- CH₃C(CH₂)(CH₃)N adsorbed on Mo(110) with an B precoverage of 23.2 nm⁻², slab cell with a surface area of 1.12 nm²: rev-vdW-DF2 closest C(ads)–B(surf) contact 1.62 Å, closest N(ads)–B(surf) contact 1.42 Å, closest N(ads)–Mo(surf) contact 2.25 Å, longest C–C bond in the adsorbed species 1.55 Å, length of the C–N bond in the adsorbed state 1.50 Å
- rhombohedral YOF (R3̄m), Cr at an interstitial site: r2SCAN (remark: a lower state may be missing) local magnetic moment on the Cr atom in charge state 0, within its PAW sphere 1.76 μ_B, local magnetic moment on the Cr atom in charge state -1, within its PAW sphere 1.77 μ_B
- Si-site vacancy close to the SiO₂/Si₀.₅Ge₀.₅(001) interface with relaxed Si₀.₅Ge₀.₅, 8.9 Å from interface 2 on the Si₀.₅Ge₀.₅ side, at a site with 2 Ge and 2 Si nearest neighbours: HSE06 (remark: one site in one model; one charge is only metastable; a nearby site is lower; a lower state of another sort isn't counted; this method missed its lab check) vertical trap level above EV of Si₀.₅Ge₀.₅, charge state -3 → -4 1.49 eV, Franck-Condon shift in the final state of the -3 → -4 charge transition 0.18 eV, vertical trap level above EV of Si₀.₅Ge₀.₅, charge state -4 → -3 1.19 eV, Franck-Condon shift in the final state of the -4 → -3 charge transition 0.11 eV, ΔQ (-3/-4) 3.0 amu^½ Å
- interstitial Si near the interface of HfO2/SiO2 on Si(001), 2.6 Å into the amorphous SiO2 from interface 1, the upper (001) face of Si against SiO2, bonded to 2 O at charge +2, bonded to 1 O + 2 Si at charge -2, Fermi level at the VBM of Si, against Si: HISS (remark: one site in one model; not checked against measurements) E^f (q = +1) 2.47 eV
- clean Ag(111), ordered monolayer of the carboxylic acid C12H22O2 (R-COOH → RCOO* + ½ H2, R = undec-10-enyl): rev-vdW-DF2 (remark: this kind of calculation missed its lab check) coverage Γ of lowest E per molecule (tested at 3.97, 4.63 and 5.56) 5.56 molecules/nm²
- amorphous In-Zn-O with In:Zn = 1:2, H atom (neighbours Zn at 1.62 Å (which has 3 O), In at 2.04 Å (4 O); nearest O at 2.53 and 2.62 Å) at an O vacancy holding two H (charge 0; as two H on metals; the missing O was bonded to 1 In and 3 Zn; nearest metals Zn at 1.8 Å, In at 1.8 Å, Zn at 2.2 Å, Zn at 2.7 Å and In at 3.2 Å): LAK on r²SCAN geometries (remark: such values missed their lab check, which had only other elements; a learned potential made the glass) ²H quadrupolar coupling constant (C_Q) 0.050 MHz, electric field gradient asymmetry parameter 0.65
- fivefold site of CrF₃(011̄2), reaction Cr* + 3 F* + 2 HNMe2(g) → Cr vacancy + CrF(NMe2)2(g) + 2 HF(g) at a top Cr atom (originally bonded to 5 F), 1.27 nm² slab cell: r²SCAN+rVV10 (remark: this method missed its lab check on which materials etch; includes a rearrangement of the surface) net reaction energy per atom removed 7.13 eV
- Si(111) with one Cl bonded to every outermost Si atom, etch step F(g) → F (on the site's own Si), with none of the surface's bonds parted (the first reaction of F• near the Si-Si back bond of (*Si)3SiCl), 1.15 nm² slab cell: RPBE//r²SCAN+rVV10 (remark: not checked against measurements; the gas has taken charge in one state, which semilocal DFT tends to put too low) adsorption energy of the unreacted molecule (negative = exothermic) -0.54 eV
- gas-phase dissociative electron attachment e⁻ + Ti(NMe2)3(O2CH) → Ti(NMe2)2(O2CH)⁻ + NMe2: PBE0-D3(BJ)//ωB97X-D3(BJ) (remark: not checked against measurements; a ground state's spin is unsure) thermochemical threshold at 0 K 2.65 eV
- Al(C₂H₅)₃/Al-terminated RuAl(100) with an F precoverage of 11.2 nm⁻², slab cell with a surface area of 1.07 nm²: RPBE//rev-vdW-DF2 (remark: the same calculation in rev-vdW-DF2 missed its lab check on clean surfaces; the layer rearranges into a higher form than its reference, and a lower one may exist; it may split as it lands) chemisorption or physisorption energy (negative if bound) -0.15 eV
- beta-Si₃N₄, complex of substitutional C on the Si site and substitutional Ti on the Si site, total magnetization (μB): 1 for q = +1, 0 for q = 0, metastable minimum for q = 0: DD-r²SCAN (remark: such values missed their lab check) structural relaxation energy of the q = +1 state from the atomic positions of the q = 0 state 0.95 eV, S (q = +1, from the q = 0 geometry) 14, effective phonon energy at charge +1, +1/0 configuration coordinate 61 meV, structural relaxation energy of the q = 0 state from the atomic positions of the q = +1 state 1.01 eV, S (q = 0, from the q = +1 geometry) 14, effective phonon energy at charge 0, +1/0 configuration coordinate 66 meV
- clean W(110), band of the symmetric W-O stretch of O bonded to Mo and three W (one mode per cell) at the reacting site after the step MoO2Cl* → MoO2* + Cl* (earlier: MoO2Cl2 dissociates at its bond to Cl), 1.1 nm² per periodic cell: rev-vdW-DF2 (remark: not checked against measurements; other bonds also changed, which the equation doesn't show; the product may have lower forms) per-cell infrared absorption intensity for light polarized normal to the surface 1.1 km/mol
- a-In–Ga–Zn–O with cation ratio In:Ga:Zn = 1:3:2, Zn atom (neighbours O at 1.94, 1.95 and 2.05 Å; H at 1.76 Å; nearest metal Zn at 2.62 Å; 1.76 Å from the defect) at an O vacancy holding two H (charge +2; as one H on metal and a hydroxyl; the missing O was bonded to 1 Ga and 3 Zn; nearest metals Zn at 1.8 Å, Zn at 1.9 Å, Ga at 2.2 Å, Zn at 2.9 Å and Ga at 3.3 Å): r²SCAN ΔSCF (remark: not checked against measurements; a learned potential made the glass; without the cell's charged background, about 0.2 eV higher per unit of positive charge) Zn 2p core-level binding energy shift relative to the Zn average in the defect-free film 0.32 eV
- Hf(NEtMe)4 adsorbed on hydroxylated β-Ga2O3(010), with 5.8 terminal OH and 5.8 bridging OH per nm², adsorbed as the whole molecule, 0.49 per square nanometre: r²SCAN+rVV10 (remark: not checked against measurements; at best metastable, as a reacted form is lower in r2SCAN+rVV10) E_slab+ads − E_slab − E_ads,free -1.49 eV
- an O dangling bond (backed by three Hf) with Cl in place of the O near the interface of amorphous HfO2 on monolayer WS2, 1.9 Å into the amorphous HfO2 from interface 1: HISS (remark: one site in one model; not checked against measurements) passivation reaction energy (negative if exothermic) exchanging atoms with Cl2 molecules and O2 molecules (Fermi level at mid-gap of monolayer WS2) 0.05 eV
- h-BN (P63/mmc), Mg on B's site next to a vacancy of N, at the measured lattice, charge +1, spin 1/2, about Cs symmetry, nucleus: B with 3 N at 1.44 to 1.45 Å, 3.78 Å from the atom with the most spin, mean of 2 alike: HSE06 (remark: in a test radical the isotropic part was over 25% off the all-electron value) boron-11 hyperfine tensor eigenvalue closest to zero 2.60 MHz, intermediate-magnitude principal value of A(¹¹B) 2.80 MHz, largest-magnitude principal value of A(¹¹B) 5.08 MHz, core contribution to A_iso(¹¹B) -0.30 MHz
- amorphous In-Ga-O with In:Ga = 2:1, Ga atom (neighbours O at 1.87, 1.88, 1.89 and 1.89 Å; nearest metal In at 2.90 Å; 2.15 Å from the defect) at an O vacancy (charge +2; the missing O was bonded to 1 In and 2 Ga; nearest metals Ga at 2.1 Å, Ga at 2.2 Å, In at 2.3 Å, Ga at 3.2 Å and In at 3.5 Å): r²SCAN ΔSCF (remark: not checked against measurements; a learned potential made the glass; without the cell's charged background, about 0.2 eV higher per unit of positive charge) Ga 2p core-level binding energy shift relative to the Ga average in the defect-free film 0.21 eV
- (110) slab in vacuum with 4 cation layers cleaved from bulk α-PbO₂-type TiO₂ (space group Pbcn), hkl in the 4.5 × 5.5 × 4.9 Å cell setting, 2 HF/35 Å² adsorbed on each face: LDA on r²SCAN+rVV10 geometries (remark: not checked against measurements; sensitive to the arrangement of H) magnitude of the vacuum potential step across the slab 0.00 eV
- amorphous ZrO2 between Pt(111) electrodes, O atom (bonded to 3 Zr at 2.02 to 2.52 Å; 4.4 Å into the amorphous ZrO2 from the electrode's outer plane) in a stack: r2SCAN (remark: one small model of the interface) ground-state net Bader charge on the oxygen atom -1.28 e, screening charge (electrons gained) on the core-hole atom in bands within roughly 1 eV of EF 0.00
- aqueous complex formation ([VO(H₂O)₅]^2+ + C₂O₄^2- = [VO(C₂O₄)(H₂O)₃] + 2 H₂O), ligand, in any protonation state: oxalate: ωB97M-V/SMD//B3LYP-D4 with no outer waters (remark: this method missed its lab check; the method's mean absolute error on like measurements is 9.3 log units) log10 K_assoc at T = 25 °C 21.8, ΔG°_rxn(25 °C) -124.2 kJ mol⁻¹
- an O vacancy in amorphous In-Ga-Zn oxide (In:Ga:Zn = 2:1:1): r2SCAN (remark: a learned potential made the glass; not checked against measurements) standard deviation over samples of the barrier to long-range migration out of the deepest site, charge state +2 0.18 eV
- gas-phase ion-pair formation e⁻ + Cu(nacnac)(CNMe) → Cu(CNMe)⁻ (as loosely held pieces) + nacnac⁺ (rearranged) + e⁻, CNMe: methyl isocyanide, nacnac: N,N'-dimethyl-2,4-pentanediiminato: PBE0-D3(BJ)//ωB97X-D3(BJ) (remark: not checked against measurements) thermochemical threshold at 0 K 7.72 eV
- vacant O site with NH introduced, near the interface of amorphous SiO₂ on amorphous InGaZnO₄, 0.3 Å into the a-SiO₂ from interface 1: TASK (remark: one site in one model; a metastable level in HSE06; the passivant doesn't stay bonded at the defect; includes a wider rearrangement of the stack; an unsure charge correction; the same calculation in HSE06 missed its lab check) +6/+5 CTL referenced to the VBM of amorphous InGaZnO₄ 0.86 eV
- Mg solute diffusion along the fcc-Al Σ7 (321)/[1̄11] symmetric tilt GB: PBEsol (remark: the same calculation in r2SCAN missed its lab check) substitutional Mg energy relative to the most stable Mg site there 0.00 eV, ΔE(Mg_Al–V_Al) vs. the lowest-energy Mg configuration there 0.25 eV, ΔE_int for Mg (interstitial or interstitialcy, relative to the most stable Mg state there) 0.32 eV
- GaP, substitutional Au on the Ga site, charge -1, spin 1/2, about Cs symmetry, nucleus: Ga with 4 P at 2.32 to 2.37 Å, 5.95 Å from the atom with the most spin: HSE06 (remark: the isotropic part lacks core polarization) ⁶⁹Ga isotropic hyperfine coupling 36.5 MHz, ⁶⁹Ga anisotropic hyperfine parameter b (A∥ = a + 2b) 4.12 MHz
- extra H₂O molecule, whole or dissociated into two OH groups, in amorphous Ga-Zn oxide (Ga:Zn = 1:1), at a site beside a void where it rests at charge 0 as two hydroxyls, with O bonded to Ga at 1.92 Å, Zn at 2.12 Å, and O bonded to Zn at 2.07 Å, Zn at 2.13 Å, Zn at 2.20 Å, Fermi level at the conduction band minimum, against water vapour: HISS (remark: a learned potential made the glass; not checked against measurements, and a related check on crystals missed; without dispersion; one site in one model; includes a lasting rearrangement of the glass) defect formation energy E^f[X^q] for q = 0 -1.50 eV
- amorphous SiO₂ with an orthorhombic Hf₀.₅Zr₀.₅O₂(100) overlayer, added F atom (bonded to 1 Zr at 2.08 Å and 1 Hf at 2.09 Å with an angle of 113°; 0.3 Å into the orthorhombic Hf0.5Zr0.5O2 from the interface) at an O vacancy with added 2 F (charge +2; 0.3 Å into the orthorhombic Hf0.5Zr0.5O2 from the interface) in a stack: PBEsol ΔSCF on HSE06 geometries (remark: atoms' shifts narrowly missed their lab check; one small model of the interface; the alloy is an ordered stand-in; the defect has rebonded away from its first site) core-level F 1s binding energy (from the valence band maximum of orthorhombic Hf0.5Zr0.5O2, calibrated to one measured line) 683.87 eV
- initially clean (101̄0) surface of GaN after 3.0 N per nm² have each been replaced by 3 F, 0.99 nm² slab cell: rev-vdW-DF2//r²SCAN+rVV10 vacuum potential energy step change from the unmodified surface, relative to the deep-slab potential 3.10 eV
- monoclinic ZrO₂ (P2₁/c), complex of substitutional Cl on the O site and substitutional Si on the Zr site, charge -1, on the O site with 3 Zr at 2.05 to 2.16 Å, atom: Si with 3 O at 1.68 to 1.78 Å, part of the defect: HSE06 ΔSCF on r²SCAN geometries (remark: such values missed their lab check; the frozen core may make Si's shifts 10 to 20% too large) Si 2p core-level binding energy shift relative to substitutional Si on the Zr site in charge state 0 -1.93 eV
- Ge(110) with H termination away from the reaction site, reaction I* + H* → HI(g) (recombinative desorption) at two bonded surface atoms (Ge-I and Ge-H), in-plane supercell area 1.36 nm²: r²SCAN+rVV10 d(I–H) at the TS (bond formed) 1.67 Å, TS bond length of the Ge–H bond that is cleaved 2.55 Å, TS bond length of the Ge–I bond that is cleaved 2.96 Å, lower bound on the imaginary mode frequency at the first-order saddle point 89 1/cm
- Si₂H₆ on Si/Ti-terminated Ti₅Si₃(0001): RPBE//rev-vdW-DF2 (remark: the same calculation in rev-vdW-DF2 missed its lab check on binding energies; the program warned about an electronic state) ΔG_ads (harmonic approximation, 200 °C, 10 Pa) -0.47 eV, ΔG_ads (harmonic approximation, 300 °C, 10 Pa) -0.21 eV, ΔG_ads (harmonic approximation, 400 °C, 10 Pa) 0.04 eV
- Ga-site vacancy close to the interface of SiO₂ on the polar GaN faces, GaN (0001) Ga-face against SiO₂, interface 1, 5.9 Å into GaN, site bonded to 4 N: HSE06 (remark: one site in one model; the defect moves or rebonds away from this site) net spin polarization N↑ − N↓ in charge state +4 1 μ_B, smallest N-N interatomic distance across the vacant site (charge state +4) 1.26 Å, max. Hirshfeld spin per atom (N, q = +4) 0.76 μ_B